Calculated properties

Compound, System, Functional, Remark, "log₁₀ of the uptake selectivity ratio, oxidized Cu over SiO₂, at 250 °C", "log₁₀ of the uptake selectivity ratio, oxidized Cu over SiO₂, at 400 °C", "log₁₀ of the uptake selectivity ratio, oxidized Cu over SiO₂, at 550 °C"
(100)-oriented Cu₂O carrying 5.6 OH/nm² in bridge sites (simulating copper's native oxide) relative to an amorphous SiO₂ substrate carrying 4.1 OH/nm², "initial uptake of MoCl5 after the inhibitor aniline (100 Pa; a full layer wherever it stays), precursor at 10 Pa", transition-state theory on HSE06-D3(BJ)//r2SCAN+rVV10 (no better than guessing on published processes), "r2SCAN+rVV10 missed its lab check on sticking probabilities; first steps on ideal surfaces, not a film's selectivity; one patch of a glass that a learned potential made; the slab has a lower form; this approach missed its lab check on selectivity; uptake on SiO2 may be too low; uptake on oxidised Cu is rough", -18.3, -14.3, -11.6